DFT results

Calculations on a Hf atom (bonded to 7 O at 2.07 to 2.36 Å; 2.9 Å from the defect's centre; 2.7 Å into the amorphous HfO2 from the electrode's outer plane) at O on N's site (in the electrode's outer plane) in a stack of sandwich of non-crystalline HfO₂ between TiN(001) slabs (oxygen content raised by 5.2 atoms per nm²) with PBEsol ΔSCF on r2SCAN geometries (remark: atoms' shifts narrowly missed their lab check; one small model of the interface; the stack has a lower, rebuilt form; the oxide's binding energies are probably too high) yield an EB^F(Hf 4f, solid) − EB^V(Hf 4f, HfF₄ gas) of -8.53 eV.